First-principles data

cubic AlP was studied in diffusion Monte Carlo on cohesion (with LDA's fixed nodes, against r²SCAN+rVV10), where its cohesive energy correction ΔE_coh from diffusion quantum Monte Carlo equals -0.16 eV per atom.